Calculated properties

Q: What does r2SCAN give for Zr$_2$NbN$_3$ (I4/mmm, #139)?
A: The density of states within about 0.2 eV of the Fermi energy is 0.391 states/eV per atom.

Task: estimate the MACE-MPA-0+D3(BJ) (machine-learned potential) result for AgInBr2I2 (P2/m).
Answer: incompressibility 18 GPa

Task: estimate the PBE+U result for Y$_2$Mn$_3$Sb$_3$O$_{14}$ (C2/m, #12).
Answer: V/N 12 A^3/atom

Task: estimate the HSE06@PBE result for CsLuSeTe (Pmm2, #25).
Answer: computed lowest direct bandgap 2.252 eV